bulk diffusion of Be in Rh by RPBE (remark: the same calculation in r2SCAN missed its lab check) → Q = E_f + E_m (E_f = 0 if no defect must form) 2.78 eV
Bi diffusion along the Σ11 (113)[1-10] symmetric tilt grain boundary in fcc Cu by DFT (PBEsol) (remark: the same calculation in r2SCAN missed its lab check) → Q ∥ [1-10] (incl. any defect formation) 1.35 eV, Q ∥ [33-2] (incl. any defect formation) 1.54 eV, activation energy difference relative to bulk diffusion, along the easiest direction -0.21 eV, Q_gb − Q_v + E_seg (minimum over directions, E_seg < 0 for segregation) -0.81 eV